Calculated properties

Within r²SCAN, N interstitial at the (114)[11̄0] symmetric tilt GB in C11b MoSi₂ (areal solute density 1/0.81 nm⁻²) (remark: not checked against measurements) is found to have an E_seg at the most stable site, relative to a bulk MoSi₂ interstitial site (negative = bound) of -2.61 eV.